DFT results

MgCuAl2 (space group Cmcm), (001) surface, 7.1 Å film by PBE+D3(BJ) (remark: doubtful: it includes the strain energy of another functional's geometry) → E_surf 1.70 J/m²
wurtzite indium(III) arsenide (112̄0) (space group P6₃mc), 6.5 Å thick layer by DFT (PBE) → E_surf 0.43 J/m²; vs experiment: InAs (F-43m): surface energy = 0.43 J/m² (single crystal, (110) face, indentation)
SrSnP (100) (space group P4/nmm), 4.3 Å thick layer by DFT (PBEsol) → E_surf 0.73 J/m²
Co₂NiSi₆ (100) (space group Immm), 5.7 Å thick layer by MACE-MPA-0 (machine-learned potential) → E_surf 1.48 J/m²
Ti₂BC (100) (space group P2₁/m), 8.7 Å thick layer by PET-OMat-S (machine-learned potential) → E_surf 1.59 J/m²
PtSnS (001) (space group P2₁3), 6.1 Å thick layer by DFT (PBE) → E_surf 0.43 J/m²
ordered Ge₀.₅Si₀.₅O₂ (001) (space group P2₁/c), 4.7 Å thick layer by rigid-ion Morse (force field) → E_surf 1.69 J/m²
Heusler TaRu₂Al (110) (space group Fm3̄m), 6.5 Å thick layer by DFT (PBEsol) → E_surf 2.94 J/m²
hcp Li (space group P63/mmc), (0001) surface, 20.0 Å film by DFT (PBEsol) → E_surf 0.52 J/m²
ZrTiVN₃ (112̄0) (space group P3m1), 7.6 Å thick layer by MACE-MPA-0 (machine-learned potential) → E_surf 1.98 J/m²
In₃PSb₂ (010) (space group Imm2), 6.7 Å thick layer by DFT (PBEsol) → E_surf 0.51 J/m²
Nb (space group Im-3m), (110) surface, 9.2 Å film by SCAN (remark: doubtful: it includes the strain energy of another functional's geometry) → E_surf 2.16 J/m²; vs experiment: Nb (Im-3m): mean surface energy = 2.1 J/m² (high temperature, printed temperature unit doubtful)
InTiAs₂ (112̄0) (space group P3m1), 8.4 Å thick layer by DFT (PBE) → E_surf 0.22 J/m²
InGaAsSb (space group Pmm2), (100) surface, 19.7 Å film by DFT-LDA (remark: doubtful: it includes the strain energy of another functional's geometry) → E_surf 0.54 J/m²
gamma-molybdenum monocarbide (112̄0) (space group P6̄m2), 8.7 Å thick layer by DFT (PBE) → E_surf 3.35 J/m²
cubic rhodium silicide (001) (space group P2₁3), 9.4 Å thick layer by DFT (PBEsol) (remark: doubtful: it includes the strain energy of another functional's geometry) → E_surf 1.65 J/m²
ZrTiO4 (space group C2/m), (100) surface, 15.4 Å film by DFT (PBEsol) (remark: doubtful: it includes the strain energy of another functional's geometry) → E_surf 1.28 J/m²
ordered Ga₀.₅Al₀.₅Sb (010) (space group Cm), 8.4 Å thick layer by PET-OMat-S (machine-learned potential) → E_surf 0.33 J/m²
TiW₄ (100) (space group C2/m), 6.5 Å thick layer by WC (remark: doubtful: it includes the strain energy of another functional's geometry) → E_surf 3.74 J/m²
TiVCo₂Si₂ (010) (space group P2₁/m), 7.2 Å thick layer by MACE-MPA-0 (machine-learned potential) → E_surf 2.65 J/m²
In₂Al₅ (100) (space group C2/m), 8.9 Å thick layer by DFT-LDA → E_surf 0.94 J/m²
C11b FeAl₂ (001), 12.7 Å thick layer by DFT (PBEsol) (remark: doubtful) → E_surf 1.62 J/m²
ordered ScTa₀.₅Nb₀.₅O₄ (001) (space group Immm), 3.4 Å thick layer by DFT (PBE) (remark: doubtful: it includes the strain energy of another functional's geometry) → E_surf 0.87 J/m²
TiCoSi (101̄0) (space group P6̄2m), 15.5 Å thick layer by DFT (PBEsol) → E_surf 3.10 J/m²